Calculated properties

formula  symmetry  case  method  remark  result
structurally rearranged OH-functionalized amorphous Ta$_{2}$O$_{5}$ that has adsorbed 1.6 HCl molecules per square nanometer  -  A = 1.27 nm² per surface cell  r2SCAN+rVV10  one patch of a glass that a learned potential made; the starting surface has a lower form  initial-state mean Bader charge of the surface oxygen atoms that go on to bond 1 added H -1.20 e; Q$_{Bader}$ (mean, after modification) of surface O bonded to 1 added H -1.24 e; initial mean bond distance to back-bonded Ta neighbours, intact bonds, for surface O that takes up 1 added H 1.948 Å; average length of the unbroken O–Ta back bonds after surface modification, for surface O atoms with 1 added H attached 2.099 Å
rutile titanium(IV) oxide  P4$_{2}$/mnm, no. 136  Ti-site Ta (Ta$_{Ti}$), charge 0, spin 1/2, about C2v symmetry, nucleus: Ti with 6 O at 1.93 to 2.00 Å, 3.56 Å from the atom with the most spin, mean of 2 alike  PBEsol on HSE06 geometries  the defect's images may have set the spin's place  N↑ − N↓ in the atom's Voronoi cell 0.026 electrons
homogeneous gas-phase protolytic reaction between Ta(CH$_{3}$)$_{3}$Cl$_{2}$ and N$_{2}$H$_{4}$ producing Ta(NH$_{2}$NH)(CH$_{3}$)$_{3}$Cl and HCl  -  -  CCSD(T)//ωB97X-D3(BJ)  the same calculation in ωB97M-V missed its lab check on transition metals' reaction enthalpies  enthalpy of reaction at 298 K 2.7 kJ/mol
Al_Ga near the a-Al$_{2}$O$_{3}$/a-InGaZnO$_{4}$ interface  -  2.2 Å into the amorphous InGaZnO4 from interface 1, at a site bonded to 5 O, Fermi level at the VBM of amorphous InGaZnO4, against fcc Al and α-Ga  DFT-HSE06  one site in one model; includes a wider rearrangement of the stack; a hybrid's energy for a metal is a doubtful reference; not checked against measurements  defect formation energy in charge state +2 -5.65 eV; defect formation energy in charge state +1 -3.77 eV
gaseous Ni(NMe2)  -  name: (dimethylamido)nickel  binary-encounter-Bethe (BEB) theory on G0W0 levels//ωB97X-D3(BJ)  not checked against measurements  electron-impact ionisation rate coefficient for Maxwellian electrons at kT = 2 eV 8.7e-16 m³/s; electron-impact ionisation rate coefficient for Maxwellian electrons at kT = 3 eV 4.8e-15 m³/s; electron-impact ionisation rate coefficient for Maxwellian electrons at kT = 5 eV 2.4e-14 m³/s; electron-impact ionisation rate coefficient for Maxwellian electrons at kT = 10 eV 1e-13 m³/s
cubic diindium trioxide  -  Zn–H defect pair (Zn$_{In}$–H$_{i}$), at the In site with 6 O neighbors (average distance 2.19 Å), spin moment 1 μB in the +1 charge state and 0 μB in the 0 charge state, with the +1 charge state in a metastable structure  r2SCAN + one-dimensional multiphonon theory with HSE06 coupling  other routes probably dominate; such values missed their lab check badly, and real capture can be far faster  electron capture cross section by direct multiphonon emission at 300 K for the defect in charge state +1 2.3e-21 cm²
CHCCH(CH)O* fragmentation step giving CHCHO* + CHC* on an Rh(100) slab  -  -  RPBE//rev-vdW-DF2  -  forward barrier E$_{a}$,fwd, referenced to the adsorbed reactant 0.62 eV
clean (110) surface of molybdenum  -  band of the rock of CH3 bonded to three Mo (mixed with the symmetric Mo-C stretch of CH3 bonded to three Mo; the lower in wavenumber of 2 such; one mode per cell) at the reacting site before the step Me* → CH2* + H* (earlier: Me is adsorbed alone), A$_{cell}$ = 1.1 nm²  rev-vdW-DF2  not checked against measurements  absolute IR intensity A per cell (E-field perpendicular to the surface) 0.0 km/mol
clean a-Al$_{2}$O$_{3}$ slab  -  surface Al atom (bonded to 4 O, and to Cl of the adsorbate; 1.0 Å below the adsorbate-free surface's top heavy atom) beside reacted ZrCl4 (split into Cl3Zr (on Al and O) and Cl (on Al)), adsorbed at a surface density of 0.90 × 10¹⁴ per cm²  PBEsol ΔSCF on r2SCAN+rVV10 geometries  its lab check passed, but had no case like this; one small patch, and a learned potential made the glass; other products may be lower  Al 2p3/2 binding energy shift relative to the substrate peak 0.32 eV
orthorhombic molybdenum mononitride  Pnma, no. 62  B interstitial defect (B$_{i}$), another low-energy configuration, B with 3 neighboring N, 1.65 Å from the closest N site of the perfect crystal  r2SCAN+rVV10 on rescaled r2SCAN geometries  not checked against measurements  energy relative to r2SCAN's most stable site (B next to 1 N, host N displaced off the lattice sites), without zero-point energy 0.07 eV
gaseous GaFCl  -  name: chlorofluorogallium  G0W0@ωB97X-D3(BJ)//ωB97X-D3(BJ)  not checked against measurements  IE of occupied level 13, numbered from the top with degenerate levels merged 35.5 eV
aluminium nitride  -  Y–Y defect pair (Y$_{Al}$–Y$_{Al}$), charge -1, spin 1/2, about Cs symmetry, nucleus: N with 4 Al at 1.87 to 1.94 Å, 3.64 Å from the atom with the most spin  r2SCAN on HSE06 geometries  in a test radical the isotropic part was over 25% off the all-electron value  ¹⁴N Fermi contact hyperfine constant 23.6 MHz; nitrogen-14 anisotropic hyperfine parameter (A∥ − a)/2 1.11 MHz